formula & space group & case & method & remark & result \\
\hline
B2 ScIr & Pm-3m & - & PBEsol & - & logarithmically averaged phonon energy ħω_log 13.6 meV; λ⟨ω²⟩ 20 meV² \\
Ge2Sb2Se3S2 & P-3m1 & - & r²SCAN+rVV10 & - & frequency of the softest optical mode at the Brillouin-zone center -61 1/cm; highest zone-centre vibrational frequency including the LO shift 271 1/cm \\
NaSnP & P6_3mc & - & r²SCAN+rVV10 & - & density ρ 3.80 g/cm³; decomposition energy ΔEd (compound minus competing phases) -40 meV/atom; E_coh per atom 3.11 eV/atom \\
LiAuF4 & I4/mcm & - & r²SCAN+rVV10 & without LO-TO splitting & maximum zone-center phonon frequency (no LO-TO splitting) 590 1/cm \\
ZrNbB2 & Amm2 & - & PBE & - & enthalpy of formation -0.74 eV/atom \\
Ba6AuInN2 & Amm2 & - & r2SCAN & - & density ρ 5.83 g/cm³; decomposition energy ΔEd (compound minus competing phases) 111 meV/atom; E_coh per atom 3.29 eV/atom; total density of states (TDOS) at EF 0.67 per eV per atom \\
ThMgH6 & R-3m & - & HSE06 & - & theoretical bandgap 3.38 eV \\
Cs2Mo2O7 & P2_1/c & - & r2SCAN & - & volume 19.3 A^3/atom \\
CaCo2O4 & P2_1/m & temperature: 300 & Boltzmann equation in r²SCAN+U & - & κl,avg (300 K, phonon BTE, r2SCAN+U) 30.85 W/(m K) \\
RbHSeO3 & P1 & - & r2SCAN & - & volume 17.5 A^3/atom \\
LiSbP2Se6 & P2_1/c & - & r²SCAN+rVV10 & - & enthalpy of formation -0.38 eV/atom \\
Mg2Au2Sn & P-3m1 & - & r2SCAN & - & density ρ 8.86 g/cm³; decomposition energy ΔEd (compound minus competing phases) 88 meV/atom; E_coh per atom 3.14 eV/atom; total density of states (TDOS) at EF 0.29 per eV per atom \\